Simulation summary

Task: estimate the r2SCAN+rVV10 result for AgIn₅Te₈ [#111].
Answer: shear modulus 14 GPa and Young's modulus 37 GPa

Task: estimate the DFT (r2SCAN) result for GeAs2Te4 [R-3m].
Answer: shear modulus 17.9 GPa and Young's modulus 43.9 GPa